ωB97X-D3(BJ) predicts that gaseous SnEt2Cl2⁺ (doublet, cation of: dichlorodiethyltin) has a θ(Cl–Sn–Cl) of 111 degrees.